Task: estimate the ωB97M-V//ωB97X-D3(BJ) result for the gas-phase dissociative attachment of an electron to Co(OAc)3 (ionic fragment: rearranged Co(OAc)2⁻, neutral fragment: OAc) (remark: not checked against measurements).
Answer: thermodynamic energy threshold E_thr at 0 K 1.18 eV